Simulation summary

Compound, Space group, Functional, Electronic DOS in a window of about ±0.2 eV centered on the Fermi energy [states/eV per atom], Direction-averaged ωp [eV], ab-plane unscreened plasma frequency [eV], Free-carrier plasma energy in the c direction [eV], ρ0λ averaged over transport directions [10⁻¹⁶ Ω m²], ρ0λ within the basal plane [10⁻¹⁶ Ω m²]
HfVWC2, R3m, PBEsol, 0.320, 4.171, 4.157, 4.199, 15.51, 15.52